DFT results

[PBE0-D3(BJ)/SMD//B3LYP-D4] Ge wet-etch step modeled by Ge-Ge cleavage of the Ge(GeH3)3-GeH3 cluster with F⁻(aq), with 3 extra water molecules treated explicitly, 1 mol L⁻¹ etchant, direct pathway involving no adduct (remark: this method missed its lab check; in ωB97M-V/SMD it lies below a neighboring minimum, so is no barrier from that side): G_rel of the first TS (Ge-F forming, Ge-Ge breaking) at 25 °C, referenced to the free reactants = 156.1 kJ mol⁻¹
[r2SCAN] a-InGaZnO (In:Ga:Zn = 5:1:6), In atom (neighbours O at 2.08, 2.13, 2.15, 2.15, 2.26 and 2.37 Å; nearest metal Zn at 3.03 Å; 3.13 Å from the defect) at interstitial H (charge 0; as H on metal; nearest metals Zn at 1.7 Å, In at 2.5 Å, Zn at 3.1 Å, In at 3.1 Å and In at 3.3 Å) (remark: a learned potential made the glass; the structure isn't a minimum in HSE06; this form is never the stable one in HSE06): site-projected s spin magnetisation (PAW sphere) = -0.002 electrons, p component of the local spin magnetization in the PAW sphere = -0.002 electrons, local d spin magnetization in the PAW sphere = 0.000 electrons
[HSE06 ΔSCF on r2SCAN geometries] 4H-silicon carbide (P6_3mc, hexagonal), H-C pair (H(i)–C(i)), 4H polytype, charge +1, on the C site with 4 Si at 1.88 to 1.90 Å, atom: Si with 4 C at 1.83 to 1.87 Å, 1.9 Å from the defect (remark: such values missed their lab check; the frozen core may make Si's shifts 10 to 20% too large): ΔE_B(Si 2p) relative to the same site in the perfect lattice = 0.64 eV, Si 2p BE shift referenced to the mean over Si sites in the pristine host = 0.62 eV
[LDA] perovskite SrZrO3 with 2 Ba for Sr in 8 formula units, one quasi-random cell, stress-free, space group P21/m, pseudocubic axes a ≤ b ≤ c (remark: the same calculation in r2SCAN+rVV10 missed its lab check): soft-mode frequency along the a axis = 117 cm^-1, soft-mode wavenumber along b = 131 cm^-1, soft-mode frequency ω_s in the c direction = 151 cm^-1, ratio of the soft-mode dielectric strength to the ionic permittivity along a = 0.19, soft-mode fraction of the ionic dielectric constant along b = 0.14, relative contribution of the soft mode to the lattice dielectric constant along c = 0.15
[ωB97M-V//ωB97X-D3(BJ)] the gas-phase ion-pair formation e⁻ + AlCl2(OSiH3) → AlCl(OSiH3)⁺ + Cl⁻ + e⁻ (remark: not checked against measurements): thermochemical onset at 0 K = 8.85 eV
[ωB97M(2)//PBE0-D3(BJ)] gas-phase reaction CH2CHOH → CH2CO + H2 (remark: not checked against measurements): molar reaction enthalpy at 298 K = 72.0 kJ mol⁻¹
[transition-state theory on optB88-vdW//r2SCAN+rVV10] pristine Co(0001), reaction HfCl4 → HfCl3* + Cl* at a full inhibitor layer of acetic acid (bound by AcOH → C2H3O2* + ½ H2; 6.8 per nm²), surface cell area 1.47 nm², p = 10 Pa (remark: not checked against measurements; from a constrained structure, not a true saddle; the inhibitors move aside, over an unknown barrier; the top may be a constrained point on the way into the layer; with estimated vibrations): base-10 logarithm of the unimolecular rate constant from the adsorbed state in s⁻¹ at 250 °C = 11.8
[r2SCAN+rVV10] antipolar Pbca polymorph of Hf0.5Zr0.5O2 containing 3.12% gadolinium in its cation sublattice and 1.56% fluorine in its anion sublattice, fully relaxed, single Zr16Hf15GdO63F SQS: V per cation = 33.52 Å^3